Computed values

Within r²SCAN, trigonal Mg4Ta2O9 (space group P3c1, no. 158) is found to have a density of 6.20 g/cm³, an energy relative to the most stable decomposition products of 24 meV atom⁻¹ and a cohesive energy of 6.30 eV/atom. trigonal Ti2V4O9 (space group P-3c1, no. 165) was studied in r²SCAN+U+rVV10, where its density equals 4.80 g/cm³ and its energy relative to the most stable decomposition products equals -11 meV atom⁻¹. Within r²SCAN+U+rVV10, orthorhombic La4NiO8 (space group Cmmm, no. 65) is found to have a density of 6.96 g/cm³ and an energy relative to the most stable decomposition products of 75 meV atom⁻¹. Within r²SCAN, hexagonal Sc5Rh2 (space group P6_3/mmc, no. 194) is found to have a density of 5.09 g/cm³, an energy relative to the most stable decomposition products of 35 meV atom⁻¹, a cohesive energy of 5.04 eV/atom and a N(E_F) of 1.10 per eV per atom. hexagonal Sr4Pd5Zn3 (space group P-6m2, no. 187) was studied in r²SCAN, where its density equals 6.26 g/cm³, its energy relative to the most stable decomposition products equals 58 meV atom⁻¹, its cohesive energy equals 3.24 eV/atom and its N(E_F) equals 0.43 per eV per atom. hexagonal Rh2Zn3Sn2 (space group P6_3/mmc, no. 194) was studied in r²SCAN, where its density equals 8.95 g/cm³, its energy relative to the most stable decomposition products equals 98 meV atom⁻¹, its cohesive energy equals 3.41 eV/atom and its N(E_F) equals 0.33 per eV per atom. tetragonal KHoTe4 (space group P4/nbm, no. 125) was studied in r²SCAN+rVV10, where its density equals 5.96 g/cm³ and its energy relative to the most stable decomposition products equals 6 meV atom⁻¹. Experiment gives BaZrO3 (Pm-3m) a density of 6.24 g/cm³ (cubic perovskite). cubic BaZrO3 was studied in r²SCAN, where its density equals 6.18 g/cm³, its energy relative to the most stable decomposition products equals -52 meV atom⁻¹ and its cohesive energy equals 6.85 eV/atom. When Bi (native bismuth, R-3m) is measured, the density is 9.8 g/cm³. When Bi (rhombohedral, R-3m) is measured, the cohesive energy is 2.18 eV per atom. Within r²SCAN+rVV10, Bi (space group C2/m) is found to have a density of 10.45 g/cm³, an energy relative to the most stable decomposition products of 67 meV atom⁻¹, a cohesive energy of 2.46 eV/atom and a N(E_F) of 0.51 per eV per atom. Within r²SCAN, Ti2AlSb3 (space group P-4m2) is found to have a density of 6.64 g/cm³, an energy relative to the most stable decomposition products of 57 meV atom⁻¹, a cohesive energy of 3.84 eV/atom and a N(E_F) of 0.43 per eV per atom. Within r²SCAN, orthorhombic Y2ZnSe (space group Cmcm, no. 63) is found to have a density of 5.61 g/cm³, an energy relative to the most stable decomposition products of -3 meV atom⁻¹, a cohesive energy of 4.29 eV/atom and a N(E_F) of 0.64 per eV per atom. Within r²SCAN, Mo26Ag (space group Im-3m) (no spin) is found to have a density of 10.20 g/cm³, a cohesive energy of 5.45 eV/atom and a N(E_F) of 0.616 per eV per atom.